DFT results

Compound & Theory & Remark & Result \\
\hline
Sn0.09375Si0.90625/Ge0.46875Si0.53125 heterojunction, strained to Si0.5Ge0.5 (001) & HSE06+SOC & - & CBM of the second layer relative to the first layer 0.217 eV; VBM of the first layer relative to the second layer -0.101 eV; theoretical bandgap of the first layer 0.839 eV; theoretical bandgap of the second layer 0.955 eV \\
GaSb/Ga0.8125In0.1875Sb heterojunction, strained to GaSb (001) & HSE06+SOC & - & CBM of the second layer relative to the first layer -0.0985 eV; VBM of the first layer relative to the second layer -0.0655 eV; theoretical bandgap of the first layer 0.589 eV; theoretical bandgap of the second layer 0.425 eV \\
InSb0.4375As0.5625/GaSb heterojunction, strained to InAs (110) & HSE06+SOC & - & CBM of the second layer relative to the first layer 0.647 eV; VBM of the first layer relative to the second layer -0.114 eV; theoretical bandgap of the first layer 0.0858 eV; theoretical bandgap of the second layer 0.619 eV \\
Y0.5La0.5ScO3/CaGe0.5Hf0.5O3 heterojunction, strained to SrTiO3 (001) & a dielectric-dependent hybrid+SOC & this method failed a lab check: barrier for electrons & CBM of the second layer relative to the first layer -0.217 eV \\
ZnO/Mg0.25Cd0.125Zn0.625O heterojunction, strained to GaN (0001) & HSE06+SOC & - & CBM of the second layer relative to the first layer -0.0329 eV; theoretical bandgap of the first layer 2.46 eV; theoretical bandgap of the second layer 2.66 eV \\
ZnSe/Zn0.6875Cd0.3125S0.4375Se0.5625 on GaAs(001) & HSE06+SOC & - & CBM of the second layer relative to the first layer -0.293 eV; VBM of the first layer relative to the second layer 0.194 eV; theoretical bandgap of the first layer 2.32 eV; theoretical bandgap of the second layer 2.22 eV \\
Ge/ZnS0.125Se0.625Te0.25 heterojunction, strained to Ge (110) & HSE06+SOC & this method failed a lab check: barrier for electrons & CBM of the second layer relative to the first layer 0.100 eV \\
Al0.3125Ga0.6875As0.4375P0.5625/Al0.5Ga0.5As0.8125P0.1875 on GaAs(001) & HSE06+SOC & - & CBM of the second layer relative to the first layer 0.0980 eV; VBM of the first layer relative to the second layer -0.00294 eV; theoretical bandgap of the first layer 1.82 eV; theoretical bandgap of the second layer 1.91 eV \\
Zn0.625Cd0.375S0.5625Se0.4375/AlP0.3125As0.6875 heterojunction, strained to GaAs0.75P0.25 (110) & HSE06+SOC & this method failed a lab check: barrier for electrons & CBM of the second layer relative to the first layer 0.327 eV \\
GaP0.625Sb0.375/Al0.0625Ga0.9375P on In0.125Al0.875P(001) & HSE06+SOC & - & CBM of the second layer relative to the first layer -0.0277 eV; VBM of the first layer relative to the second layer 0.952 eV; theoretical bandgap of the first layer 1.09 eV; theoretical bandgap of the second layer 2.01 eV \\
AlAs0.75Sb0.25/AlAs on AlAs(001) & HSE06+SOC & - & CBM of the second layer relative to the first layer 0.0580 eV; VBM of the first layer relative to the second layer 0.504 eV; theoretical bandgap of the first layer 1.43 eV; theoretical bandgap of the second layer 1.99 eV \\
InAs0.375P0.625/Zn0.125Cd0.6875Mg0.1875Se on GaSb(110) & HSE06+SOC & this method failed a lab check: barrier for electrons & CBM of the second layer relative to the first layer 0.362 eV \\
GaSb0.3125P0.6875/Al0.875In0.125P heterojunction, strained to GaAs (001) & HSE06+SOC & - & CBM of the second layer relative to the first layer -0.512 eV; VBM of the first layer relative to the second layer 1.00 eV; theoretical bandgap of the first layer 1.46 eV; theoretical bandgap of the second layer 1.95 eV \\
CdS/Mg0.8125Cd0.1875S heterojunction, strained to Cd0.5Mg0.5S (001) & HSE06+SOC & - & CBM of the second layer relative to the first layer 1.08 eV; VBM of the first layer relative to the second layer 0.677 eV; theoretical bandgap of the first layer 2.08 eV; theoretical bandgap of the second layer 3.84 eV \\
In0.75Al0.25As0.3125P0.125Sb0.5625/Hg0.3125Mg0.6875S0.125Te0.875 on MgSe0.1875Te0.8125(110) & HSE06+SOC & this method failed a lab check: barrier for electrons & CBM of the second layer relative to the first layer 0.519 eV \\
β-Ga2O3/β-In0.5Al0.5GaO3 heterojunction, strained to β-In0.5Al0.5GaO3 (001) & a dielectric-dependent hybrid+SOC & - & CBM of the second layer relative to the first layer 0.0885 eV; theoretical bandgap of the first layer 4.70 eV; theoretical bandgap of the second layer 4.66 eV \\
BaTiO3/Ba0.5Sr0.5Hf0.25Ti0.75O3 heterojunction, strained to SrTiO3 (001) & a dielectric-dependent hybrid+SOC & this method failed a lab check: barrier for electrons & CBM of the second layer relative to the first layer -0.0917 eV \\
SrHfO3/Ba0.5Ca0.5SnO3 on SrZrO3(001) & a dielectric-dependent hybrid+SOC & this method failed a lab check: barrier for electrons & CBM of the second layer relative to the first layer -2.80 eV \\
Ge/Ge0.71875Si0.28125 heterojunction, strained to Si0.75Ge0.25 (110) & HSE06+SOC & - & CBM of the second layer relative to the first layer -0.0545 eV; VBM of the first layer relative to the second layer 0.307 eV; theoretical bandgap of the first layer 0.432 eV; theoretical bandgap of the second layer 0.685 eV \\
BaSnO3/SrHfO3 on SrHfO3(001) & a dielectric-dependent hybrid+SOC & this method failed a lab check: barrier for electrons & CBM of the second layer relative to the first layer 3.25 eV \\
BaSn0.75Zr0.25O3/SrZrO3 heterojunction, strained to SrZrO3 (001) & a dielectric-dependent hybrid+SOC & this method failed a lab check: barrier for electrons & CBM of the second layer relative to the first layer 1.15 eV \\
Ga0.4375In0.5625As/Al0.25In0.75P heterojunction, strained to InP (001) & HSE06+SOC & - & CBM of the second layer relative to the first layer 0.654 eV; VBM of the first layer relative to the second layer 0.504 eV; theoretical bandgap of the first layer 0.601 eV; theoretical bandgap of the second layer 1.76 eV \\
Hg0.5Cd0.5S0.625Se0.3125Te0.0625/InP0.75As0.25 heterojunction, strained to InP (110) & HSE06+SOC & this method failed a lab check: barrier for electrons & CBM of the second layer relative to the first layer 0.621 eV \\
In0.9375Ga0.0625As0.9375Sb0.0625/In0.75Al0.25As0.8125Sb0.1875 heterojunction, strained to InAs (001) & HSE06+SOC & - & CBM of the second layer relative to the first layer 0.347 eV; VBM of the first layer relative to the second layer -0.00675 eV; theoretical bandgap of the first layer 0.202 eV; theoretical bandgap of the second layer 0.542 eV \\